Relaxed structures from a DFT study of P substituting for Al at the coincidence interface of NiAl(110) with N-terminated wurtzite AlN(000-1)

They can include metastable forms and reference structures, such as a clean host or a free molecule. Learned potentials proposed many of the starting structures, and made any amorphous part.

A periodic cell (Al97N44Ni54P), relaxed in r2SCAN with the first 38 atoms held:
196
Lattice="0 8.0993 0 -11.4542 0 0 0.2327 -0.3445 24.4566" pbc="T T T"
N -10.831 3.317 20.547
N -6.683 7.758 20.545
N -9.78 0.406 20.621
N -1.451 1.138 20.65
N -4.585 1.871 20.622
N -7.696 2.583 20.568
N -2.509 4.079 20.589
N -5.62 4.825 20.615
N -8.712 5.543 20.612
N -0.382 6.274 20.596
N -3.549 7.023 20.559
Al -2.155 5.847 21.09
Al -3.206 0.655 21.216
Al -6.334 1.389 21.159
Al -9.443 2.183 21.192
Al -1.115 2.923 21.241
Al -10.458 5.036 21.162
Al -5.301 6.611 21.161
Al -0.059 -0.08 21.291
Al -4.247 3.633 21.283
Al -7.349 4.309 21.256
Al -8.4 7.311 21.261
Ni -6.362 7.704 23.45
Ni -9.267 3.592 23.529
Ni -3.523 7.71 23.565
Al -10.706 1.596 23.739
Al -7.821 1.606 23.709
Al -4.938 1.633 23.685
Al -2.098 1.623 23.724
Ni -6.432 3.643 23.675
Ni -0.684 3.629 23.657
Ni -3.584 3.658 23.727
Al -7.819 5.661 23.746
Ni -9.199 7.661 23.707
Ni -0.631 7.693 23.741
Al -10.674 5.668 23.791
Al -4.978 5.652 23.759
Al -2.094 5.662 23.805
Al -10.905 3.972 1.224
Al -8.07 3.973 1.229
Al -8.018 8.03 1.23
Al -5.201 8.044 1.191
Al -2.357 8.038 1.244
Ni -9.472 1.927 1.275
Ni -0.907 1.948 1.301
Ni -6.62 1.976 1.271
Ni -3.776 1.982 1.304
Al -5.211 3.986 1.265
Al -2.329 3.986 1.254
Ni -9.454 6.006 1.327
Ni -6.632 5.994 1.336
Ni -3.792 6.013 1.304
Ni -0.885 6.009 1.299
Al -10.906 8.026 1.276
Al -10.93 1.955 3.288
Al -8.05 1.953 3.29
Al -5.182 1.957 3.281
Al -2.332 1.957 3.299
Ni -9.488 3.978 3.259
Ni -6.62 3.986 3.311
Ni -3.757 3.987 3.305
Ni -0.901 3.976 3.269
Al -10.923 6.003 3.315
Al -8.051 6.009 3.336
Al -5.188 6.013 3.32
Al -2.327 6.009 3.306
Ni -9.484 8.031 3.303
Ni -6.602 8.034 3.263
Ni -3.762 8.035 3.293
Ni -0.918 8.028 3.303
Al -10.952 -0.063 5.325
Ni -9.524 1.945 5.271
Ni -6.564 1.94 5.262
Ni -3.747 1.977 5.3
Ni -0.927 1.958 5.324
Al -10.935 3.985 5.308
Al -8.066 3.985 5.299
Al -5.181 3.982 5.34
Al -2.315 3.986 5.341
Ni -9.519 6.022 5.349
Ni -3.741 5.983 5.317
Ni -0.911 6.029 5.34
Al -8.04 8.023 5.301
Al -5.144 -0.075 5.354
Al -2.353 -0.065 5.376
Ni -6.586 5.994 5.352
Al -8.03 1.956 7.178
Ni -9.538 -0.069 7.3
Ni -6.592 -0.092 7.323
Al -5.17 1.949 7.334
Ni -9.48 3.966 7.298
Ni -6.645 4.009 7.336
Al -8.069 6.017 7.328
Ni -0.917 -0.039 7.426
Al -10.97 1.992 7.355
Al -2.353 2.004 7.371
Ni -3.786 3.999 7.405
Ni -0.891 3.988 7.387
Al -10.909 5.96 7.401
Al -5.157 6.045 7.386
Al -2.306 5.964 7.363
Ni -3.598 -0.053 7.67
Ni -9.398 1.932 9.1
Al -8.047 0.047 9.248
Ni -6.733 2.071 9.203
Al -10.754 -0.053 9.433
Al -5.315 0.003 9.424
Ni -10.855 3.863 9.39
Al -2.33 3.916 9.396
Al -8.234 3.996 9.412
Al -5.303 4.073 9.361
Ni -9.458 6.077 9.415
Ni -6.717 6.115 9.39
P -2.025 7.831 9.37
Ni -0.977 1.752 9.462
Ni -3.922 2.009 9.475
Ni -0.807 5.943 9.471
Ni -3.672 6.034 9.452
Ni -3.444 -0.091 11.005
Ni -0.788 -0.151 11.248
Al -10.294 2.217 11.189
Al -5.768 2.034 11.298
Ni -0.909 3.563 11.255
Ni -3.991 3.899 11.3
Ni -6.808 4.383 11.266
Al -10.738 5.349 11.286
Al -5.161 6.18 11.341
Al -8.09 6.487 11.304
Al -2.234 5.784 11.438
Al -2.55 1.98 11.59
N -9.546 2.156 12.971
N -8.361 7.252 13.027
N -0.107 -0.055 13.145
N -3.167 0.769 13.092
N -6.264 1.462 13.052
N -1.203 2.894 13.177
N -7.368 4.38 13.176
N -10.501 5.163 13.169
N -5.268 6.583 13.194
N -4.222 3.653 13.279
N -2.168 5.874 13.312
Al -9.797 0.37 13.585
Al -7.746 2.617 13.574
Al -6.64 7.797 13.649
Al -10.88 3.375 13.685
Al -3.535 7.098 13.734
Al -1.395 1.115 13.794
Al -4.566 1.91 13.791
Al -2.513 4.115 13.812
Al -5.626 4.808 13.758
Al -8.736 5.531 13.765
Al -0.418 6.338 13.787
N -9.775 0.383 15.53
N -7.718 2.589 15.532
N -10.827 3.339 15.593
N -8.742 5.546 15.636
N -3.54 7.057 15.643
N -6.671 7.774 15.567
N -1.448 1.13 15.663
N -4.576 1.864 15.66
N -2.489 4.083 15.7
N -5.623 4.814 15.655
N -0.4 6.289 15.676
Al -0.048 -0.051 16.219
Al -6.343 1.422 16.181
Al -9.444 2.134 16.154
Al -1.111 2.894 16.23
Al -4.247 3.636 16.234
Al -7.368 4.34 16.186
Al -10.482 5.092 16.219
Al -2.159 5.854 16.227
Al -5.296 6.583 16.189
Al -8.409 7.315 16.179
Al -3.195 0.695 16.254
N -0.067 -0.022 18.119
N -3.199 0.722 18.14
N -6.332 1.443 18.084
N -9.448 2.162 18.064
N -1.119 2.909 18.117
N -4.256 3.652 18.126
N -7.371 4.373 18.094
N -10.479 5.113 18.114
N -2.16 5.869 18.13
N -5.299 6.6 18.092
N -8.421 7.331 18.082
Al -9.782 0.42 18.713
Al -1.447 1.16 18.736
Al -4.59 1.901 18.709
Al -7.711 2.621 18.669
Al -10.825 3.348 18.666
Al -2.506 4.096 18.691
Al -5.631 4.839 18.701
Al -8.73 5.571 18.697
Al -0.397 6.313 18.689
Al -3.553 7.055 18.669
Al -6.68 7.784 18.656

A periodic cell (Al97N44Ni54P), relaxed in r2SCAN with the first 38 atoms held:
196
Lattice="0 8.0993 0 -11.4542 0 0 0.2327 -0.3445 24.4566" pbc="T T T"
N -10.831 3.317 20.547
N -6.683 7.758 20.545
N -9.78 0.406 20.621
N -1.451 1.138 20.65
N -4.585 1.871 20.622
N -7.696 2.583 20.568
N -2.509 4.079 20.589
N -5.62 4.825 20.615
N -8.712 5.543 20.612
N -0.382 6.274 20.596
N -3.549 7.023 20.559
Al -2.155 5.847 21.09
Al -3.206 0.655 21.216
Al -6.334 1.389 21.159
Al -9.443 2.183 21.192
Al -1.115 2.923 21.241
Al -10.458 5.036 21.162
Al -5.301 6.611 21.161
Al -0.059 -0.08 21.291
Al -4.247 3.633 21.283
Al -7.349 4.309 21.256
Al -8.4 7.311 21.261
Ni -6.362 7.704 23.45
Ni -9.267 3.592 23.529
Ni -3.523 7.71 23.565
Al -10.706 1.596 23.739
Al -7.821 1.606 23.709
Al -4.938 1.633 23.685
Al -2.098 1.623 23.724
Ni -6.432 3.643 23.675
Ni -0.684 3.629 23.657
Ni -3.584 3.658 23.727
Al -7.819 5.661 23.746
Ni -9.199 7.661 23.707
Ni -0.631 7.693 23.741
Al -10.674 5.668 23.791
Al -4.978 5.652 23.759
Al -2.094 5.662 23.805
Al -10.906 3.974 1.231
Al -8.067 3.974 1.234
Al -8.02 8.03 1.223
Al -5.203 8.043 1.18
Al -2.35 8.038 1.235
Ni -9.474 1.931 1.272
Ni -6.616 1.977 1.272
Ni -3.773 1.979 1.303
Ni -0.904 1.952 1.3
Al -5.204 3.987 1.278
Al -2.332 3.987 1.265
Ni -9.456 6.004 1.331
Ni -6.629 5.992 1.336
Ni -3.788 6.017 1.302
Ni -0.883 6.009 1.306
Al -10.901 8.027 1.272
Ni -6.605 8.035 3.239
Ni -3.761 8.034 3.248
Al -10.924 1.959 3.294
Al -8.05 1.958 3.28
Al -5.177 1.961 3.282
Al -2.329 1.961 3.301
Ni -9.487 3.982 3.269
Ni -6.614 3.987 3.335
Ni -0.902 3.977 3.289
Al -10.922 6.003 3.327
Al -8.051 6.006 3.335
Al -5.181 6.006 3.32
Al -2.322 6.005 3.314
Ni -9.479 8.032 3.298
Ni -0.907 8.033 3.286
Ni -3.749 3.983 3.351
Ni -6.583 1.953 5.244
Al -10.93 -0.064 5.318
Al -5.168 -0.072 5.289
Al -2.327 -0.065 5.323
Ni -9.497 1.955 5.271
Ni -3.739 1.963 5.313
Ni -0.927 1.968 5.322
Al -10.929 3.987 5.325
Al -8.047 3.988 5.329
Ni -6.594 5.984 5.337
Ni -3.73 6.002 5.331
Al -8.036 8.024 5.293
Al -5.175 3.984 5.378
Al -2.328 3.989 5.402
Ni -9.508 6.013 5.36
Ni -0.908 6.015 5.371
Al -8.009 1.969 7.204
Ni -9.493 -0.071 7.313
Ni -6.591 -0.089 7.297
Ni -3.724 -0.038 7.349
Al -5.199 1.932 7.298
Al -10.941 1.988 7.313
Ni -9.463 3.973 7.313
Al -8.056 6.018 7.338
Al -5.162 6.061 7.344
Ni -0.889 -0.053 7.35
Al -2.342 1.981 7.413
Ni -0.883 3.982 7.427
Al -10.904 5.965 7.424
Al -2.323 5.997 7.42
Ni -6.589 4.037 7.481
Ni -3.869 3.991 7.585
Ni -9.412 1.931 9.104
Al -5.224 -0.026 9.338
Al -7.995 0.075 9.275
Ni -6.713 2.182 9.262
Al -10.82 -0.055 9.38
Al -2.255 -0.066 9.36
Ni -0.783 1.902 9.419
Ni -3.943 2.036 9.444
Ni -10.813 3.937 9.418
Al -2.267 3.942 9.44
P -5.308 4.054 9.391
Ni -9.413 6.139 9.427
Ni -6.649 6.059 9.385
Al -8.333 4.009 9.489
Ni -3.798 5.956 9.48
Ni -0.816 5.974 9.479
Ni -3.693 -0.012 11.181
Al -10.319 2.192 11.2
Ni -4.113 3.86 11.245
Ni -6.664 4.26 11.174
Ni -0.706 -0.055 11.278
Al -5.754 1.78 11.31
Ni -0.877 3.605 11.29
Al -10.737 5.441 11.282
Al -8.042 6.432 11.312
Al -2.255 5.949 11.395
Al -5.199 6.224 11.387
Al -2.46 1.926 11.473
N -9.547 2.154 12.973
N -8.356 7.234 13.025
N -3.178 0.769 13.111
N -6.279 1.44 13.092
N -7.374 4.381 13.111
N -0.107 -0.044 13.176
N -1.203 2.911 13.174
N -4.235 3.655 13.239
N -10.51 5.172 13.162
N -5.288 6.576 13.237
N -2.181 5.881 13.276
Al -9.793 0.367 13.59
Al -7.751 2.621 13.558
Al -10.882 3.38 13.682
Al -3.541 7.096 13.747
Al -6.657 7.785 13.687
Al -1.411 1.132 13.789
Al -4.561 1.918 13.786
Al -2.527 4.122 13.779
Al -5.641 4.792 13.751
Al -8.743 5.521 13.76
Al -0.434 6.341 13.785
N -9.773 0.381 15.534
N -7.722 2.596 15.523
N -10.83 3.34 15.59
N -5.632 4.806 15.65
N -8.744 5.54 15.63
N -6.679 7.77 15.592
N -1.455 1.136 15.661
N -4.58 1.868 15.657
N -2.5 4.087 15.679
N -0.409 6.288 15.673
N -3.544 7.053 15.651
Al -0.055 -0.048 16.211
Al -6.346 1.426 16.178
Al -9.447 2.135 16.15
Al -1.12 2.899 16.221
Al -4.25 3.635 16.233
Al -7.373 4.337 16.192
Al -10.488 5.091 16.216
Al -2.164 5.85 16.229
Al -5.3 6.576 16.191
Al -8.416 7.31 16.188
Al -3.201 0.696 16.252
N -0.071 -0.022 18.115
N -3.203 0.721 18.14
N -6.335 1.445 18.083
N -9.45 2.162 18.063
N -1.124 2.911 18.112
N -4.257 3.653 18.125
N -7.374 4.373 18.097
N -10.481 5.114 18.112
N -2.162 5.867 18.131
N -5.302 6.597 18.094
N -8.426 7.329 18.087
Al -9.786 0.42 18.711
Al -1.45 1.161 18.733
Al -4.593 1.901 18.708
Al -7.714 2.62 18.67
Al -10.828 3.349 18.664
Al -2.508 4.096 18.692
Al -5.633 4.838 18.703
Al -8.733 5.57 18.699
Al -0.399 6.314 18.688
Al -3.555 7.054 18.668
Al -6.682 7.784 18.654

A periodic cell (Al97N44Ni54P), relaxed in r2SCAN with the first 38 atoms held:
196
Lattice="0 8.0993 0 -11.4542 0 0 0.2327 -0.3445 24.4566" pbc="T T T"
N -10.831 3.317 20.547
N -6.683 7.758 20.545
N -9.78 0.406 20.621
N -1.451 1.138 20.65
N -4.585 1.871 20.622
N -7.696 2.583 20.568
N -2.509 4.079 20.589
N -5.62 4.825 20.615
N -8.712 5.543 20.612
N -0.382 6.274 20.596
N -3.549 7.023 20.559
Al -2.155 5.847 21.09
Al -3.206 0.655 21.216
Al -6.334 1.389 21.159
Al -9.443 2.183 21.192
Al -1.115 2.923 21.241
Al -10.458 5.036 21.162
Al -5.301 6.611 21.161
Al -0.059 -0.08 21.291
Al -4.247 3.633 21.283
Al -7.349 4.309 21.256
Al -8.4 7.311 21.261
Ni -6.362 7.704 23.45
Ni -9.267 3.592 23.529
Ni -3.523 7.71 23.565
Al -10.706 1.596 23.739
Al -7.821 1.606 23.709
Al -4.938 1.633 23.685
Al -2.098 1.623 23.724
Ni -6.432 3.643 23.675
Ni -0.684 3.629 23.657
Ni -3.584 3.658 23.727
Al -7.819 5.661 23.746
Ni -9.199 7.661 23.707
Ni -0.631 7.693 23.741
Al -10.674 5.668 23.791
Al -4.978 5.652 23.759
Al -2.094 5.662 23.805
Al -10.911 3.968 1.227
Al -8.072 3.967 1.229
Al -8.02 8.025 1.226
Al -5.207 8.039 1.185
Al -2.358 8.034 1.236
Ni -9.475 1.924 1.274
Ni -0.91 1.944 1.301
Ni -6.62 1.972 1.271
Ni -3.78 1.975 1.301
Al -5.209 3.981 1.271
Al -2.332 3.982 1.26
Ni -9.458 5.998 1.324
Ni -6.631 5.987 1.335
Ni -3.792 6.01 1.304
Ni -0.889 6.005 1.301
Al -10.905 8.022 1.27
Al -10.929 1.947 3.288
Al -8.058 1.943 3.284
Al -5.19 1.948 3.289
Al -2.333 1.95 3.302
Ni -9.496 3.97 3.26
Ni -6.626 3.976 3.316
Ni -3.754 3.97 3.325
Ni -0.907 3.966 3.283
Al -10.933 5.991 3.314
Al -8.057 5.996 3.329
Al -5.184 5.998 3.325
Al -2.332 5.996 3.315
Ni -9.487 8.015 3.293
Ni -6.609 8.022 3.255
Ni -3.768 8.028 3.259
Ni -0.916 8.024 3.28
Ni -9.521 1.935 5.277
Ni -6.606 1.943 5.267
Ni -0.912 1.938 5.324
Ni -3.748 1.953 5.309
Al -10.943 3.968 5.32
Al -8.085 3.967 5.305
Al -5.178 3.967 5.345
Ni -9.528 6.001 5.334
Ni -6.605 5.966 5.338
Al -10.94 8.019 5.309
Al -8.048 8.011 5.295
Al -5.173 8.009 5.31
Al -2.345 8.016 5.326
Al -2.313 3.968 5.375
Ni -3.735 5.977 5.352
Ni -0.914 6.007 5.361
Al -8.077 1.941 7.233
Ni -9.519 -0.095 7.311
Ni -0.902 -0.073 7.338
Al -5.201 1.941 7.309
Ni -9.508 3.98 7.321
Ni -6.661 3.975 7.326
Al -8.075 5.992 7.315
Ni -6.597 7.986 7.3
Ni -3.745 -0.092 7.391
Al -2.367 1.93 7.371
Al -10.902 1.962 7.36
Ni -3.764 3.969 7.435
Al -10.934 5.941 7.396
Al -5.182 5.987 7.375
Al -2.305 5.972 7.423
Ni -0.889 3.921 7.454
Al -8.028 -0.016 9.239
Ni -6.72 2.015 9.199
Ni -9.393 1.851 9.324
Ni -0.905 1.861 9.291
Al -10.867 7.965 9.331
Al -5.263 -0.079 9.353
Al -2.223 -0.123 9.415
Ni -3.926 1.934 9.422
Al -8.201 3.957 9.376
Al -5.316 4.01 9.368
Ni -9.464 6.039 9.408
Ni -6.727 6.052 9.377
Ni -10.802 3.821 9.451
Al -2.312 3.894 9.469
Ni -0.779 5.901 9.511
Ni -3.73 5.977 9.473
Ni -3.738 -0.116 11.178
P -10.369 2.132 11.223
Ni -0.436 0.479 11.329
Al -5.745 1.914 11.28
Ni -0.789 3.279 11.345
Ni -4.004 3.831 11.312
Ni -6.837 4.331 11.275
Al -10.721 5.277 11.289
Al -5.222 6.091 11.342
Al -8.098 6.455 11.303
Al -2.271 5.869 11.383
Al -2.603 1.852 11.456
N -9.547 2.171 12.938
N -8.357 7.253 13.021
N -3.174 0.77 13.1
N -6.258 1.455 13.062
N -0.094 -0.027 13.199
N -7.369 4.385 13.183
N -10.496 5.175 13.162
N -2.148 5.888 13.25
N -5.272 6.573 13.192
N -1.169 2.941 13.285
N -4.22 3.669 13.281
Al -9.783 0.371 13.591
Al -7.72 2.619 13.56
Al -10.867 3.395 13.706
Al -3.527 7.092 13.727
Al -6.636 7.792 13.652
Al -1.41 1.154 13.801
Al -4.553 1.923 13.787
Al -2.506 4.134 13.803
Al -5.626 4.805 13.772
Al -8.733 5.539 13.769
Al -0.417 6.352 13.782
N -9.759 0.395 15.533
N -7.715 2.592 15.522
N -10.803 3.348 15.611
N -8.739 5.555 15.638
N -3.534 7.056 15.635
N -6.664 7.775 15.569
N -1.451 1.137 15.674
N -4.571 1.871 15.659
N -2.491 4.104 15.699
N -5.623 4.817 15.662
N -0.398 6.295 15.67
Al -0.045 -0.039 16.21
Al -6.336 1.426 16.177
Al -9.433 2.141 16.167
Al -1.108 2.906 16.218
Al -4.241 3.641 16.236
Al -7.368 4.344 16.187
Al -10.477 5.101 16.227
Al -2.154 5.862 16.236
Al -5.29 6.585 16.19
Al -8.401 7.322 16.184
Al -3.194 0.698 16.253
N -0.063 -0.018 18.115
N -3.199 0.723 18.14
N -6.33 1.447 18.081
N -9.443 2.164 18.072
N -1.117 2.915 18.112
N -4.253 3.655 18.127
N -7.37 4.375 18.094
N -10.477 5.12 18.119
N -2.156 5.876 18.135
N -5.296 6.603 18.092
N -8.418 7.334 18.085
Al -9.78 0.422 18.714
Al -1.445 1.165 18.731
Al -4.588 1.904 18.709
Al -7.707 2.623 18.672
Al -10.824 3.352 18.665
Al -2.503 4.099 18.691
Al -5.629 4.841 18.7
Al -8.727 5.574 18.699
Al -0.394 6.32 18.692
Al -3.551 7.059 18.672
Al -6.677 7.788 18.656

A slab (Al97N44Ni54P, net moment 6.8 μB), relaxed in r2SCAN with the first 38 atoms held:
196
Lattice="0 8.0993 0 -11.4542 0 0 0 0 35.66" pbc="T T F"
N -9.78 0.406 13.835
N -4.585 1.871 13.835
N -7.696 2.583 13.781
N -10.831 3.317 13.76
N -2.509 4.079 13.802
N -5.62 4.825 13.829
N -8.712 5.543 13.826
N -0.382 6.274 13.809
N -3.549 7.023 13.772
N -6.683 7.758 13.758
N -1.451 1.138 13.863
Al -2.155 5.847 14.304
Al -3.206 0.655 14.429
Al -6.334 1.389 14.372
Al -9.443 2.183 14.405
Al -10.458 5.036 14.375
Al -5.301 6.611 14.374
Al -1.115 2.923 14.454
Al -4.247 3.633 14.496
Al -7.349 4.309 14.469
Al -8.4 7.311 14.474
Al -0.059 8.02 14.504
Ni -9.267 3.592 16.743
Ni -6.362 7.704 16.664
Ni -3.523 7.71 16.779
Al -7.821 1.606 16.923
Al -4.938 1.633 16.898
Al -2.098 1.623 16.938
Ni -6.432 3.643 16.889
Ni -0.684 3.629 16.87
Ni -3.584 3.658 16.941
Ni -9.199 7.661 16.92
Al -10.706 1.596 16.952
Al -10.674 5.668 17.004
Al -7.819 5.661 16.959
Al -4.978 5.652 16.973
Al -2.094 5.662 17.019
Ni -0.631 7.693 16.954
N -6.326 1.444 6.546
N -4.242 3.665 6.541
N -10.491 5.133 6.515
N -0.078 8.073 6.5
N -3.202 0.723 6.624
N -9.449 2.194 6.629
N -1.124 2.918 6.631
N -7.366 4.394 6.619
N -2.156 5.873 6.639
N -5.283 6.605 6.552
N -8.406 7.347 6.626
Al -9.85 0.407 6.948
Al -1.402 1.105 6.947
Al -4.621 1.936 6.921
Al -5.57 4.859 6.919
Al -0.35 6.331 6.904
Al -6.605 7.797 6.928
Al -7.655 2.588 6.962
Al -10.818 3.434 6.965
Al -2.547 4.088 6.974
Al -8.801 5.559 6.952
Al -3.589 7.039 6.976
N -9.772 0.4 8.892
N -1.465 1.147 8.892
N -4.56 1.859 8.895
N -7.714 2.622 8.901
N -10.828 3.327 8.91
N -2.482 4.087 8.912
N -5.63 4.804 8.892
N -8.729 5.556 8.896
N -0.418 6.29 8.902
N -3.518 7.028 8.92
N -6.675 7.759 8.903
Al -3.197 0.696 9.441
Al -6.317 1.422 9.38
Al -9.447 2.153 9.433
Al -1.121 2.892 9.439
Al -4.247 3.627 9.395
Al -7.361 4.376 9.434
Al -10.489 5.109 9.389
Al -2.142 5.844 9.442
Al -5.292 6.57 9.38
Al -8.406 7.315 9.431
Al -0.08 8.052 9.394
N -6.322 1.446 11.326
N -9.449 2.172 11.346
N -4.25 3.654 11.337
N -10.48 5.123 11.338
N -5.29 6.594 11.326
N -8.425 7.333 11.349
N -0.082 8.081 11.344
N -3.198 0.718 11.366
N -1.13 2.911 11.353
N -7.366 4.388 11.355
N -2.156 5.861 11.37
Al -6.671 7.783 11.837
Al -9.792 0.419 11.903
Al -1.453 1.159 11.92
Al -4.584 1.901 11.886
Al -7.701 2.623 11.862
Al -10.831 3.36 11.855
Al -2.51 4.093 11.883
Al -5.62 4.838 11.889
Al -8.735 5.573 11.894
Al -0.396 6.315 11.871
Al -3.549 7.052 11.851
Ni -9.24 1.584 18.949
Al -10.672 3.627 18.892
Al -7.841 3.626 18.888
Al -4.979 3.639 18.931
Al -2.098 3.64 18.928
Al -10.669 7.684 18.941
Al -7.791 7.686 18.893
Al -4.976 7.698 18.853
Al -2.12 7.695 18.912
Ni -6.389 1.628 18.951
Ni -3.549 1.632 18.979
Ni -0.672 1.609 18.975
Ni -6.404 5.648 18.998
Ni -9.224 5.658 18.991
Ni -3.559 5.671 18.974
Ni -0.651 5.665 18.977
Ni -9.247 3.634 20.921
Ni -0.654 3.636 20.939
Ni -6.391 7.691 20.927
Ni -3.548 7.69 20.929
Al -10.678 1.612 20.965
Al -7.824 1.611 20.966
Al -4.972 1.613 20.968
Al -2.1 1.613 20.973
Ni -6.407 3.639 20.965
Ni -3.538 3.641 20.974
Al -10.679 5.66 20.983
Al -7.828 5.664 20.995
Al -4.967 5.666 20.981
Al -2.095 5.664 20.98
Ni -9.24 7.691 20.976
Ni -0.663 7.687 20.964
Ni -9.253 1.602 22.99
Ni -6.398 1.616 22.98
Ni -3.544 1.615 22.974
Ni -0.649 1.602 22.982
Al -10.672 3.636 22.985
Al -7.842 3.635 22.986
Al -4.981 3.634 22.996
Al -2.076 3.638 22.984
Ni -6.397 5.647 22.991
Ni -3.54 5.649 22.989
Ni -9.264 5.675 23.021
Ni -0.641 5.668 23.013
Al -10.674 7.685 23.003
Al -7.812 7.682 23.001
Al -4.977 7.685 22.986
Al -2.108 7.682 22.979
Al -2.114 1.61 24.948
Al -10.678 1.634 25.02
Al -7.815 1.596 24.991
Al -4.987 1.617 25.012
Ni -9.223 3.616 25.035
Ni -6.448 3.628 25.046
Ni -3.54 3.642 24.988
Ni -0.633 3.636 25.027
Al -7.811 5.657 25.004
Al -4.984 5.666 25.011
Al -2.103 5.672 24.977
Ni -3.565 7.693 25.013
Ni -0.636 7.682 25.011
Al -10.664 5.616 25.082
Ni -9.243 7.668 25.067
Ni -6.402 7.684 25.07
Ni -9.25 1.561 26.941
Ni -0.722 1.622 26.916
Ni -3.511 1.619 26.968
Ni -6.444 1.669 27.026
Al -4.952 3.66 26.977
Al -2.103 3.659 26.964
Ni -9.149 5.71 27.022
Ni -6.415 5.712 27.039
Ni -3.535 5.713 26.984
Ni -0.719 5.683 26.99
Al -2.094 7.707 26.975
Ni -10.626 3.649 27.1
Al -10.644 7.686 27.1
Al -5.014 7.738 27.113
Al -7.978 3.559 27.215
Al -7.81 7.741 27.175
Al -10.775 1.823 28.811
Ni -3.509 3.696 28.917
Ni -0.847 3.692 28.894
Ni -6.209 3.807 28.901
P -7.814 5.409 28.872
Al -10.686 5.483 28.871
Ni -3.46 7.748 28.911
Ni -0.726 7.725 28.89
Al -4.932 1.686 29.013
Al -4.874 5.761 29.075
Al -2.116 1.649 29.152
Al -2.104 5.729 29.169
